DFT results

CdZn3 [Pmm2], +1.6% uniaxial strain along [010], other dimensions held
functional: DFT-PBEsol
remark: doubtful: it relaxed to a cell whose proportions differ from the given one's by over 8%
density of states within about 0.2 eV of the Fermi energy: 0.231 states/eV per atom
average v<sub>F</sub>: 9.838 10⁵ m/s
E<sub>strained</sub> − E<sub>unstrained</sub>: 1.237 meV/atom
uniaxial stress (tension positive): 1.286 GPa

LiI [Fm-3m]
functional: GW (G0W0@PBE)
computed lowest direct bandgap: 6.141 eV
observed: band gap = 6.1 eV (rock salt, mostly low-temperature values)